Calculations on a (10-11) thin film of Ta5Nb2Ni6 (about 8 Å thick (on the ordered crystal's own axes), with Ti for the outermost Nb) with DFT (PBEsol) yield an E_vac − EF of 4.29 eV. With HLE16, we obtain for BaCdOS (space group P6_3mc) a conduction-band effective mass of 0.40 m_0. With DFT (PBEsol), we obtain for BaSr3Rh2H10 (space group Pmm2) a ΔHf of -0.60 eV per atom. With DFT (PBEsol), we obtain for Cu3Sc3SiSe8 (space group P-4) a ΔHf of -0.82 eV per atom. Calculations on Ca on the Sn site in 4H-tin(IV) sulfide (space group P6_3mc) (1 in 8) with rVV10+SOC (remark: doubtful) yield a net spin magnetization integrated over the cell of 0.921 μ_B, a maximum local spin moment of 0.088 μ_B and a maximum on-site orbital magnetic moment (absolute value) of 0.004 μ_B. With HSE06 hybrid DFT, we obtain for a Ti3V2N4(001) slab (space group C2/m) (18.6 Å film) an E_vac − EF of 3.93 eV. Calculations on Ta8Pt (space group Fmmm) with PET-MAD-S 1.6 (machine-learned potential) yield a compression modulus of 166 GPa. Calculations on a (11-20) thin film of NiAuSnSb (about 10 Å thick (on the ordered crystal's own axes), with Pb for the outermost Sn) with DFT (PBEsol) yield a mean NN distance of 2.574 Å, a separation of the outermost nuclei along the surface normal of 8.584 Å and a nearest-neighbor distance between a substituted site and the rest of the film of 2.703 Å. With rVV10, we obtain for hcp cobalt a density of states within about 0.4 eV of the Fermi energy of 1.065 states/eV per atom, a degree of spin polarisation around EF of -37.28 % and a maximum local spin moment of 1.554 μ_B. Experiment gives Co (P63/mmc) an ordered moment of 1.72 μB (for Co, 0 K, neutron diffraction). With rVV10, we obtain for a TaPd(100) slab (space group P4/nmm) (6.6 Å film) an E_vac − EF of 4.35 eV. With DFT-LDA, we obtain for an YAg2Al2(110) slab (space group P4/nmm) (8.5 Å film) (remark: doubtful: it includes the strain energy of another functional's geometry) an E_surf of 1.45 J/m². With HSE06 hybrid DFT, we obtain for a neutral Rh-on-Ti antisite in TiRhP (space group P31m) (27-atom cell, from the pure elements) (remark: doubtful: it includes the strain energy of another functional's geometry) a formation energy of 1.75 eV. With r2SCAN meta-GGA, we obtain for Rh on the Ir site in Cs3IrO4 (space group I4/mmm) (1 in 4) a net spin magnetization integrated over the cell of 8 μ_B and a maximum local spin moment of 0.934 μ_B. With r2SCAN meta-GGA, we obtain for LaYFe2CSi2 (space group Cm) an Y–neighbour distance averaged over the 2 closest atoms of 2.575 Å and a La–neighbour distance averaged over the 2 closest atoms of 2.715 Å. With HSE06 hybrid DFT, we obtain for Pb2Cd6S3Se5 (space group Cm) a computed maximum gap around the Fermi energy of 0.835 eV and a computed E_LUMO − E_HOMO of 0.835 eV. With BEEF-vdW, we obtain for a (11-20) thin film of LiYbPb (about 10 Å thick) an E_vac − EF of 3.71 eV. With DFT (PBEsol), we obtain for a neutral He interstitial defect in Sr3YIr8 (space group Cm) (36-atom cell, from the pure elements) a formation energy of 2.53 eV. Calculations on Fe3CoPtNi5 (space group Pm) with r2SCAN meta-GGA yield a net magnetic moment μ of 1.43 μB/atom. Calculations on the neutral Ga vacancy in MgPt2Zn2Ga2 (space group R-3m) (28-atom cell, from the pure elements) with SevenNet-l3i5 (machine-learned potential) yield a formation energy of 1.07 eV. With DFT (PBEsol), we obtain for a (10-10) thin film of Mg5Cu (about 9 Å thick ({11-20} on the underlying hexagonal axes), with In for the outermost Mg) a density of states within about 0.2 eV of the Fermi energy of 0.432 states/eV per atom. Calculations on InGaSbBi (space group I2_12_12_1) with MACE-MPA-0 (machine-learned potential) yield a V/N of 34.3 Å^3/atom. Calculations on a TiIrAl2(100) slab (space group I-4m2) (9.7 Å film) with r²SCAN+SOC (remark: doubtful: it includes the strain energy of another functional's geometry) yield an E_surf of 1.98 J/m². Calculations on the (100) surface of BaCoSi2 (space group Pmmn) (7.7 Å film) with DFT (PBEsol) yield a density of states within about 0.2 eV of the Fermi energy of 0.882 states/eV per atom. With r2SCAN meta-GGA, we obtain for a neutral Pd-on-Bi antisite (4-fold site) in Sr2Pd4GeBi3 (space group P-4m2) (30-atom cell) a mean outward relaxation of the nearest neighbours around the defect of -0.080 Å and a maximum host-atom displacement of 0.147 Å.